Simulation summary

| compound | space group | theory | result |
|---|---|---|---|
| Ta8Tc | I4/mmm | r²SCAN | mean net atomic charge of Ta from Bader analysis 0.14 e; mean net atomic charge of Tc from Bader analysis -1.12 e |
| AlPd6Zn5 | Immm | r²SCAN | mean net atomic charge of Pd from Bader analysis -0.69 e; mean net atomic charge of Zn from Bader analysis 0.45 e; mean net atomic charge of Al from Bader analysis 1.86 e |